Task: estimate the DFT (LDA) result for Sn4SiGe3Se12 [P1, triclinic] (remark: doubtful: it includes the strain energy of another functional's geometry).
Answer: energy of mixing from SnGeSe3 and SnSiSe3 in the P21/c structure -0.808 meV/atom